First-principles data

HSE06 hybrid DFT run on GaP (gallium(III) phosphide), Ga-site Hf (HfGa), energetically preferred configuration in each charge state (remark: not checked against measurements) finished: isotropic principal value of the elastic dipole (positive if it expands the crystal) (charge -1, Fermi level at the valence band top) = 5.9 eV